Bi4P2S3 (space group P-3m1) | rVV10 | lowest optical phonon at the zone centre (negative if imaginary): 13.62 cm⁻¹
CuNiGe3O8 (space group Cm), -2.25% biaxial strain in the (100) plane, other dimensions held | r²SCAN | lowest optical phonon at the zone centre (negative if imaginary): 163.1 cm⁻¹
tetragonal Cd1 Pb2 Se1 Te2 (space group No. 119) | PBEsol+SOC | lowest optical phonon at the zone centre (negative if imaginary): -25.80 cm⁻¹
rhombohedral F6 Hg1 Pt1 (space group No. 148) | PBEsol | lowest optical phonon at the zone centre (negative if imaginary): 99.46 cm⁻¹ | mean electronic relative permittivity: 3.826 | long-wavelength refractive index (mean over directions): 1.956 | birefringence (extraordinary less ordinary index): 0.090
B2Cl3I3 (space group Pm) | PET-OMat-S+D3(BJ) (machine-learned potential) | lowest optical phonon at the zone centre (negative if imaginary): 21.15 cm⁻¹
InGaAl3P5 (space group Imm2) | r²SCAN | lowest optical phonon at the zone centre (negative if imaginary): 68.45 cm⁻¹ | mean electronic relative permittivity: 8.133 | long-wavelength refractive index (mean over directions): 2.852
rhombohedral Al1 B1 Ga4 N6 (space group No. 146), ε_[0001] = -2%, uniaxial | PBEsol | lowest optical phonon at the zone centre (negative if imaginary): 161.1 cm⁻¹ | mean electronic relative permittivity: 5.547 | long-wavelength refractive index (mean over directions): 2.355 | birefringence (extraordinary less ordinary index): 0.041
C16 Zr2Ni (space group I4/mcm), +1.5% uniaxial strain along [110] | EAM (force field) | lowest optical phonon at the zone centre (negative if imaginary): 96.81 cm⁻¹
rhombohedral Ge1 In2 S1 (space group No. 166) | PET-OMat-S (machine-learned potential) | lowest optical phonon at the zone centre (negative if imaginary): 72.28 cm⁻¹
trigonal Hf1 Ir2 Sc2 (space group No. 164), ε_[11-20] = +2.25%, uniaxial | HSE06 | lowest optical phonon at the zone centre (negative if imaginary): 120.4 cm⁻¹
Cs2GeCl5Br (space group I4mm), +1.6% uniaxial strain along [110] | PET-OMat-S (machine-learned potential) | lowest optical phonon at the zone centre (negative if imaginary): 34.79 cm⁻¹
orthorhombic Al2 Co2 Ga1 Si1 (space group No. 74) | PBEsol | lowest optical phonon at the zone centre (negative if imaginary): 126.2 cm⁻¹
tetragonal Au1 C1 Cr1 Lu2 (space group No. 123), pressurized to 4 GPa | r²SCAN | lowest optical phonon at the zone centre (negative if imaginary): 58.10 cm⁻¹
Nb2O2IBr3 (space group P1), +1% uniaxial strain along [010] | CHGNet 0.3.0+D3(BJ) (machine-learned potential) | lowest optical phonon at the zone centre (negative if imaginary): -37.50 cm⁻¹
rhombohedral Ba1 Pt1 Sn2 (space group No. 166) | LDA | lowest optical phonon at the zone centre (negative if imaginary): 69.51 cm⁻¹
triclinic ordered AgCd0.5Zn1.5Al0.5Ga0.5S4 (space group No. 1) | PBEsol | lowest optical phonon at the zone centre (negative if imaginary): 43.52 cm⁻¹ | mean electronic relative permittivity: 6.372 | long-wavelength refractive index (mean over directions): 2.524
monoclinic ordered Pb2GeS1.5Se1.5 (space group No. 12) | MACE-MPA-0 (machine-learned potential) | lowest optical phonon at the zone centre (negative if imaginary): -78.41 cm⁻¹
orthorhombic Cr5 Pb1 (space group No. 65), lattice fixed to that of V5Pb | r²SCAN (remark: doubtful) | lowest optical phonon at the zone centre (negative if imaginary): 81.22 cm⁻¹
CrB-type ZrSi, ε_[010] = +2.4%, uniaxial | HSE06 | lowest optical phonon at the zone centre (negative if imaginary): 158.3 cm⁻¹
monoclinic Al2 In1 S3 (space group No. 12) | r2SCAN+D3(BJ) | lowest optical phonon at the zone centre (negative if imaginary): 60.34 cm⁻¹
tetragonal ordered Cs0.25Rb0.5K0.25H (space group No. 123) | PBEsol | lowest optical phonon at the zone centre (negative if imaginary): 40.61 cm⁻¹
trigonal Ag1 La1 Mg1 P2 (space group No. 156) | PBEsol | lowest optical phonon at the zone centre (negative if imaginary): 93.72 cm⁻¹ | mean electronic relative permittivity: 13.42 | mean linear thermal expansion coefficient at 300 K: 11.90 10⁻⁶/K | thermal expansion coefficient across the c axis at 300 K: 11.60 10⁻⁶/K | thermal expansion coefficient along the c axis at 300 K: 12.52 10⁻⁶/K | mean Grüneisen parameter at 300 K: 1.595
TiCr5 (space group C2/m), -2.4% biaxial strain in the (010) plane, other dimensions held | MACE-MPA-0 (machine-learned potential) | lowest optical phonon at the zone centre (negative if imaginary): 185.4 cm⁻¹
Ir2In2B (space group Immm), at 3 GPa | HSE06 | lowest optical phonon at the zone centre (negative if imaginary): 83.39 cm⁻¹